DFT results

Formula  System  Functional  Z*(Sn), mean [e]  Z*(Hf), mean [e]  Z*(O), mean [e]
Sn:HfO2, monoclinic P21/c, with Sn on 3.12% of cation sites and uncompensated V_O on 3.12% of O sites  no applied stress, one SQS realization with cell contents Hf31SnO62  r2SCAN+rVV10  1.89  5.15  -2.61